Calculated properties

With GGA-PBE, we obtain for PtIr7Ge7Si [Cm, monoclinic] (on the lattice of PtNi7Ge7Si) an electronic DOS in a window of about ±0.4 eV centered on the Fermi energy of 0.367 states/eV per atom.